DFT results

DD-RSH-CAM predicts that a Se monovacancy (V(Se)) in monoclinic Sc2 Se3 in C2/m, #12 (site 4i at 0.26 0 0.75) (remark: further charges may be stable) has a (+1/+2) thermodynamic transition level above the valence band edge of 1.60 eV, a (+1/+2) thermodynamic transition level below the conduction band edge of 0.05 eV, a (0/+1) thermodynamic transition level above the valence band edge of 1.63 eV and a (0/+1) thermodynamic transition level below the conduction band edge of 0.01 eV.
r2SCAN+rVV10 with HSE06 band edges predicts that N on the Se site (N(Se)) in orthorhombic Au1 Rb1 Se1 in Cmcm, #63 has a (-1/0) thermodynamic transition level above the valence band edge of 1.69 eV and a (-1/0) thermodynamic transition level below the conduction band edge of 0.96 eV.